Calculated properties

At the GW (G0W0@PBE) level, YGaN2 (space group P3m1) shows a calculated minimum direct energy gap of 1.799 eV. At the SCAN level, HfTiS4 (space group P21/m) shows a calculated minimum direct energy gap of 0.901 eV. According to DFT (r2SCAN), Ba3Ti2SnO9 (space group Cmmm) (at 10 GPa) has a calculated minimum direct energy gap of 2.918 eV. At the PBE0@PBE level, ZnMgSi₂O₆ (space group Cm) (+1.5% (100) biaxial strain) shows a calculated minimum direct energy gap of 6.314 eV.